DFT results

Task: estimate the PET-MAD-S 1.6 (machine-learned potential) result for Ca2Cu2Ga in C2/c.
Answer: heat of formation -0.29 eV atom⁻¹

Task: estimate the SOGGA result for PtCu₄ in I4/m.
Answer: heat of formation -0.09 eV atom⁻¹

Q: What does r2SCAN give for Sc5In3N8 in P4mm?
A: The heat of formation is -1.32 eV atom⁻¹.

Task: estimate the PET-OMat-S (machine-learned potential) result for In3Ga3PAs5 in R3.
Answer: heat of formation -0.25 eV atom⁻¹

Task: estimate the N12 result for YbPdZn in Pnma (remark: doubtful: it includes the strain energy of another functional's geometry).
Answer: heat of formation -0.70 eV atom⁻¹

Q: What does MACE-MPA-0 (machine-learned potential) give for palladium metaarsenate in P3̄1m?
A: The heat of formation is -1.08 eV atom⁻¹.

Q: What does LDA give for LaZrPd₂ in P4/mmm (remark: doubtful: it includes the strain energy of another functional's geometry)?
A: The heat of formation is -0.63 eV atom⁻¹.

Q: What does SevenNet-l3i5 (machine-learned potential) give for BaMgAu₂Cd in C2?
A: The heat of formation is -0.60 eV atom⁻¹.

Q: What does PET-OMat-S (machine-learned potential) give for BeCdSi₂P₄ in Ama2?
A: The heat of formation is -0.16 eV atom⁻¹.

Q: What does HSE06 give for Y₂Ni₂Ga in Immm (remark: doubtful: it includes the strain energy of another functional's geometry)?
A: The heat of formation is -0.60 eV atom⁻¹.

Q: What does r2SCAN give for PtNi₂Al₃ in P3̄m1?
A: The heat of formation is -0.79 eV atom⁻¹.

Q: What does PBEsol give for CoMg₈ in P6̄2m?
A: The heat of formation is 0.08 eV atom⁻¹.

Q: What does PET-MAD-S 1.6 (machine-learned potential) give for ScNb2B6 in P6/mmm?
A: The heat of formation is -0.90 eV atom⁻¹.

Q: What does SG4 give for MgZn₂Cd₃SeSTe₄ in Cm (remark: doubtful: it includes the strain energy of another functional's geometry)?
A: The heat of formation is -0.47 eV atom⁻¹.

Task: estimate the GAM result for MgZn₃SeTe₃ in Pmm2.
Answer: heat of formation -0.42 eV atom⁻¹

Task: estimate the r2SCAN result for Cs₄Tl₄Te₄SeS in P1̄.
Answer: heat of formation -0.79 eV atom⁻¹

Q: What does PBEsol give for FePt₂Ga in I4/mmm?
A: The heat of formation is -0.39 eV atom⁻¹.

Q: What does r2SCAN give for Ag₁₂SiGeS₂O₁₆ in I4̄m2?
A: The heat of formation is -1.00 eV atom⁻¹.

Task: estimate the MACE-MPA-0 (machine-learned potential) result for Sr3BiO6 in R-3.
Answer: heat of formation -2.18 eV atom⁻¹

Q: What does WC give for hR24-WB3 in R-3m (remark: doubtful: it includes the strain energy of another functional's geometry)?
A: The heat of formation is -0.32 eV atom⁻¹.

Q: What does r2SCAN+SOC give for CuInSn in P4₂/mmc (remark: doubtful: it includes the strain energy of another functional's geometry)?
A: The heat of formation is -0.01 eV atom⁻¹.

Q: What does LDA give for SnNi₂SeS₂ in C2/m (remark: doubtful: it includes the strain energy of another functional's geometry)?
A: The heat of formation is -0.47 eV atom⁻¹.

Q: What does r2SCAN give for CdSr₄O₅ in C2/m?
A: The heat of formation is -2.65 eV atom⁻¹.

Task: estimate the HSE06+D3(BJ) result for As₇P in P1 (remark: doubtful: it includes the strain energy of another functional's geometry).
Answer: heat of formation 0.06 eV atom⁻¹

Task: estimate the optB88-vdW result for an isolated sheet of PtSSe in R3̄m (1 layer).
Answer: heat of formation -0.34 eV atom⁻¹

Q: What does SevenNet-l3i5+D3(BJ) (machine-learned potential) give for InGaSb2 in Pmc21?
A: The heat of formation is -0.06 eV atom⁻¹.

Q: What does MACE-MPA-0 (machine-learned potential) give for MgCd2Se2Te in Cmc21?
A: The heat of formation is -0.78 eV atom⁻¹.

Q: What does PET-OMat-S (machine-learned potential) give for Sc₄SbTeS₃ in Cm?
A: The heat of formation is -1.53 eV atom⁻¹.

Task: estimate the HSE06 result for Ni2CuAl4 in Amm2 (remark: doubtful: it includes the strain energy of another functional's geometry).
Answer: heat of formation -0.46 eV atom⁻¹

Task: estimate the PET-OMAD-S (machine-learned potential) result for CaRuSn in P4/nmm.
Answer: heat of formation -0.40 eV atom⁻¹

Task: estimate the vdW-DF3-opt2 result for HfZrCu₃ in Cmcm (remark: doubtful: it includes the strain energy of another functional's geometry).
Answer: heat of formation -0.17 eV atom⁻¹

Q: What does WC give for Sr2Mg5Ag5 in Pmmm?
A: The heat of formation is -0.26 eV atom⁻¹.